With PBEsol+U+V (U and V by linear response), we obtain for Fe13Ti7O30 [P1] (element: Fe) a maximum local magnetic moment (PBEsol+U+V) of 3.82 μ_B.

Calculations on spinel manganous ferrite (element: Fe) with PBEsol+U+V (U and V by linear response) yield a maximum local magnetic moment (PBEsol+U+V) of 3.99 μ_B.

With PBEsol+U+V (U and V by linear response), we obtain for V3MoO6 [R3] (element: V) a maximum local magnetic moment (PBEsol+U+V) of 1.65 μ_B.

With PBEsol+U+V (U and V by linear response), we obtain for tetragonal palladous oxide (element: Pd) a maximum local magnetic moment (PBEsol+U+V) of 0.00 μ_B.